Calculated properties

| compound | space group | system | theory | remark | result |
|---|---|---|---|---|---|
| amorphous oxide with a metal composition of In:Ga:Zn = 1:3:6 | - | O atom (bonded to 1 Ga and 2 Zn; 3.48 Å from the defect) at an O vacancy (charge +2; the missing O was bonded to 1 Ga and 3 Zn; nearest metals Zn at 2.1 Å, Ga at 2.3 Å, Zn at 2.5 Å, Zn at 2.6 Å and Zn at 3.1 Å) | HSE06 on r2SCAN geometries | such values missed their lab check; a learned potential made the glass; includes a lasting rearrangement of the glass | NQCC C_Q for ¹⁷O 5.52 MHz |
| Ga₂Se₃ analogue of monolayer α-In₂Se₃ | - | at +1% biaxial strain, uniform polarization reversal at fixed lattice, starting with the fourfold metal below and sixfold above, s is the path length over all atoms | r2SCAN+rVV10 | not checked against measurements | energy relative to the start at s = 1.99 Å 19.5 meV per 5-atom cell; energy relative to the start at s = 2.33 Å 16.6 meV per 5-atom cell |
| InGaZnO₄ (amorphous) | - | Ga atom (neighbours O at 1.81, 1.84, 1.84 and 1.91 Å; nearest metal In at 2.93 Å; 2.99 Å from the defect) at interstitial H (charge 0; as H on metal; nearest metals Zn at 1.8 Å, Zn at 2.7 Å, Ga at 3.0 Å, Ga at 3.3 Å and Ga at 3.3 Å) | DFT (r2SCAN) | a learned potential made the glass; this method's Ga and In couplings were 30 to 70% too small in two measured radicals; the isotropic part lacks core polarization; this form is never the stable one in HSE06 | ⁶⁹Ga isotropic hyperfine coupling constant -17.0 MHz; smallest-magnitude principal value of the ⁶⁹Ga hyperfine tensor -16.5 MHz; ⁶⁹Ga hyperfine tensor eigenvalue of second-largest magnitude -17.0 MHz; ⁶⁹Ga hyperfine coupling Azz (largest-magnitude principal value) -17.4 MHz |
| Se-site-doped 2H-MoSe₂ (P63/mmc) with an atomic ratio As/(Se + As) of 1.56% (5.0×10²⁰ cm⁻³) | - | bulk layered host at its undoped r2SCAN+rVV10 lattice constants, regularly spaced neutral dopants, without spin-orbit effects | TASK on r2SCAN+rVV10 geometries | the same calculation in HSE06 missed its lab check; the sampled k-points may miss some valleys | hole optical effective mass (undoped host, same hole concentration, jellium background) 0.950 mₑ; bare plasma frequency ωp of the pristine host at equal hole density in a uniform neutralising background 0.856 eV |
| reaction Mo(CH2CHCH2)Cp(CO)2(g) + 3 CH3CH(CH3)OH(g) → Mo(s) + 3 CH3C(CH3)O(g) + 8/3 CH3CHCH2(g) + 2 CO(g) | - | - | optB88-vdW//rev-vdW-DF2 | this method missed its lab check, putting depositions too far uphill | reaction energy (electronic) 2.59 eV; ΔrG at 200 °C, pi = 1 bar for every gas -1.02 eV; ΔrG at 300 °C, pi = 1 bar for every gas -1.69 eV; ΔrG at 400 °C, pi = 1 bar for every gas -2.36 eV |
| a (101) superlattice of rutile TiO2 and ZrO2 | - | 1 and 1 cation planes in turn, stress-free, space group Pc, the ideal rutile cell's axes | r2SCAN+rVV10 | not checked against measurements; the cell is polar, so this may be a frozen ferroelectric's response; undoped rutile TiO2 comes out much too soft | ionic polarisation using formal charges 15.3 μC cm⁻² |
| the gas-phase dissociation CrO2Me2⁺ (rearranged) → Cr(O)Me2⁺ + O | - | - | ωB97M-V//ωB97X-D3(BJ) | not checked against measurements; unsure, as CCSD(T) disagrees; the double hybrid and the other functionals disagree | E_diss at 0 K 5.21 eV |
| amorphous In-Ga oxide (In:Ga = 2:1) | - | O atom (bonded to 4 In; 3.52 Å from the defect) at an O vacancy (charge +2; the missing O was bonded to 3 In and 1 Ga; nearest metals Ga at 2.1 Å, In at 2.2 Å, In at 2.6 Å, In at 2.6 Å and Ga at 3.3 Å) | LAK on r2SCAN geometries | such values missed their lab check; a learned potential made the glass | NQCC C_Q for ¹⁷O 2.70 MHz |
| rocksalt Al₀.₆₇Sc₀.₃₃N with O on 12.5% of the anion sites and compensating vacancies on 4.17% of the cation sites | - | cell and ions relaxed to zero stress, single Al₃₀Sc₁₆N₄₂O₆ SQS cell | DFT (LDA) | the same calculation in r2SCAN+rVV10 missed its lab check | energy referenced to the wurtzite polymorph -5.3 meV per formula unit |
| YAG (Y3Al5O12) | Ia-3d | La on Al's site, on the 16a site with 6 O neighbours at a mean 1.92 Å | r2SCAN with HSE06 band edges + a polaron self-interaction correction | such peaks were too low in GaN | luminescence band maximum for radiative capture of an electron by the defect with charge +1 3.86 eV |
| Ni substituting for Al at the Σ7 (321)[-111] symmetric tilt grain boundary in CsCl-type NiAl | - | 1.09 solute atoms per nm² | LAK + Landauer transport | the same calculation in r2SCAN missed its lab check on pure metals' clean boundaries; may not be converged; the boundary changed form in its last relaxation | excess specific resistance relative to the clean boundary 0.041 fΩ m²; RA 0.832 fΩ m²; mean electron reflection probability 46.5 %; Landauer–Büttiker conductance per unit area 0.5583 ×10¹⁵ S/m² |
| C₉₆H₅₄ model of a-C:H at 36 at% H | - | one Ne atom, at the diffusion bottleneck of one model cell, within a ring of 26 carbon atoms, centred 1.43 Å from the nearest atom of the undistorted glass, with a closest contact of 1.92 Å between Ne and H | rev-vdW-DF2 on r2SCAN+rVV10 geometries | not checked against measurements; the glass is a bond-switching model | permeation barrier (highest point on the lowest-barrier path through the glass, relative to the free gas) 1.12 eV; energy barrier for diffusion along the easiest path through the glass (highest point minus lowest-energy site) 1.24 eV |